Simulation summary

sodium cobalt titanium selenide (NaCoTiSe3) (P21/m, monoclinic)
functional: r²SCAN
hole mass 6° off [101]: 0.84 m_e
hole eff. mass (b direction): 3.4 m_e
hole mass 5° off [10−1]: 11 m_e

Cu2TeBr6 (R-3, rhombohedral)
functional: r²SCAN+rVV10 shifted to the HSE06 gap
RI (long-wavelength limit): 2.59
electronic dielectric constant: 6.73
refractive index at 589 nm: 3.14
Δn (long-wavelength limit): 0.297
refractive-index anisotropy at 589 nm: 0.589
direct absorption onset at α = 1 μm⁻¹: 2.40 eV

intermetallic Zr6PdBi2 (P-62m, hexagonal)
functional: r²SCAN
CIE 1976 lightness: 77
color coordinate a*: 2
b*: 4
metric chroma C*ab: 5

cristobalite-type BAsO4 (I-4)
functional: HSE
calculated minimum direct band gap: 7.30 eV
calculated fundamental gap including spin–orbit effects: 6.86 eV

Sc6Ni5Ag (Cmmm)
functional: r²SCAN
average QTAIM atomic volume of Sc: 11.1 Å^3
average QTAIM atomic volume of Ni: 21.1 Å^3
average QTAIM atomic volume of Ag: 24.0 Å^3

yttrium scandium gold silicide (YSc2Au4Si4) (Immm, orthorhombic)
functional: r²SCAN
cell volume per atom: 17.8 Å^3/atom

Nb4Ru5Al (P4/mmm)
functional: r²SCAN
interband contribution to ε2 at 0.5 eV: 103
interband contribution to ε2 at 0.75 eV: 52
interband contribution to ε2 at 1 eV: 27
interband contribution to ε2 at 1.25 eV: 21
interband contribution to ε2 at 1.5 eV: 23
interband contribution to ε2 at 2 eV: 28

NiGeIrO6 (P-31c, trigonal)
functional: r²SCAN+U shifted to the HSE06 gap
refractive index at 589 nm (E ⊥ c): 3.92
refractive index nc at 589 nm: 3.36

Mg4NbPt5 (P4/mmm)
functional: r²SCAN
free-carrier plasma frequency: 5.73 eV
rms Fermi velocity ⟨v_F²⟩^(1/2): 7.76 ×10⁵ m/s
figure of merit ρ0λ: 12.8 ×10⁻¹⁶ Ω m²
minimum unscreened plasma frequency: 5.47 eV
maximum Drude plasma frequency: 5.86 eV
figure of merit ρλ along the optimal transport axis: 12.0 ×10⁻¹⁶ Ω m²

rubidium scandium plutonium selenide (Rb3Sc2PuSe6) (C2/m, monoclinic)
functional: r²SCAN+rVV10
shortest Sc–Se bond length: 2.75 Å
shortest Pu–Se bond length: 2.90 Å
shortest Rb–Se bond length: 3.31 Å

intermetallic Mg2Au3Sn (P4/mmm, tetragonal)
functional: r²SCAN
volume-normalised absorption cross-section of a small spherical particle in water over 400–700 nm: 9.8 μm²/μm³
volume-normalised absorption cross-section of a small spherical particle in water over 700–1350 nm: 2.1 μm²/μm³

zinc manganese tin fluoride (ZnMnSnF6) (P-31c, trigonal)
functional: HSE
calculated minimum direct band gap: 4.79 eV
calculated fundamental gap including spin–orbit effects: 4.07 eV

yttrium ruthenium sulfide (Y7RuS5) (Cmc21, orthorhombic)
functional: r²SCAN
free-carrier plasma frequency: 2.41 eV
rms Fermi velocity ⟨v_F²⟩^(1/2): 3.46 ×10⁵ m/s
figure of merit ρ0λ: 32.1 ×10⁻¹⁶ Ω m²
minimum unscreened plasma frequency: 1.02 eV
maximum Drude plasma frequency: 2.92 eV
figure of merit ρλ along the optimal transport axis: 22.2 ×10⁻¹⁶ Ω m²

potassium holmium yttrium selenide (K3Ho2YSe6) (C2/m, monoclinic)
functional: r²SCAN+rVV10
formation energy from the elements: -2.06 eV per atom

terbium iron boride (TbFe2B2) (I4/mmm, tetragonal)
functional: r²SCAN
remark: metallic, and in good metals electrons carry most of the heat
B/G ratio: 2.04
P-wave velocity VP: 5.31 km/s
shear-wave speed cs: 2.89 km/s
average speed of sound: 3.23 km/s
Debye temperature (ΘD): 419 K
minimum lattice thermal conductivity: 1.2 W/mK

intermetallic CrPd3Au4 (Immm, orthorhombic)
functional: r²SCAN
largest magnetic moment from the spin density integrated over an atomic sphere: 3.59 μ_B

cesium bismuth oxide (Cs5BiO) (Immm, orthorhombic)
functional: r²SCAN+rVV10
convex hull distance ΔE_hull: 6 meV/atom
E_coh: 2.14 eV per atom
ρ_calc: 4.93 g/cm^3
formation energy E_f calculated with spin–orbit coupling (SOC): -0.810 eV per atom

copper palladium telluride (CuPd2Te2) (Ibam, orthorhombic)
functional: r²SCAN
reflectance at 450 nm: 40 %
reflectance at 550 nm: 45 %
reflectance at 633 nm: 58 %
reflectance at 650 nm: 58 %

barium strontium aluminum germanide (Ba4SrAl5Ge) (P-6m2, hexagonal)
functional: r²SCAN
volume-normalised absorption cross-section of a small spherical particle in water over 400–700 nm: 16 μm²/μm³
volume-normalised absorption cross-section of a small spherical particle in water over 700–1350 nm: 4.6 μm²/μm³

Sr2Ni(SeO3)2Cl2 (P21/c)
functional: r²SCAN+U
electron effective mass along [010]: 48 m_e

Sr8P5Br (I-4)
functional: r²SCAN+rVV10 shifted to the HSE06 gap
calculated onset–gap separation (E_onset − E_gap): 0.07 eV
direct absorption onset at α = 10 μm⁻¹: 2.67 eV
α_dir(589 nm): 0.00 per μm
ideal solar cell efficiency for a 0.5 μm thick absorber with direct absorption only: 15.7 %

intermetallic Sr2Pt3Ga5 (Ibam, orthorhombic)
functional: r²SCAN
average QTAIM atomic volume of Sr: 17.8 Å^3
average QTAIM atomic volume of Pt: 25.7 Å^3
average QTAIM atomic volume of Ga: 16.8 Å^3

vaterite-type yttrium borate (C2/c, monoclinic)
functional: r²SCAN
number of electrons in occupied 4d states per Y atom: 1.1
occupied Y 4d band center relative to the valence band maximum: -2.57 eV
number of electrons in occupied 2p states per B atom: 1.0
occupied B 2p band center relative to the valence band maximum: -5.01 eV
number of electrons in occupied 2p states per O atom: 4.9
occupied O 2p band center relative to the valence band maximum: -2.39 eV

silver oxalate (P21/c, monoclinic)
functional: HSE
calculated energy gap: 4.02 eV